When Cd2 Mg1 S1 Se1 Te1 in Cm is calculated with LDA, the mixing energy relative to MgCd2S2Te and MgCd2Se2Te in the Imm2 structure is 1.022 meV atom⁻¹.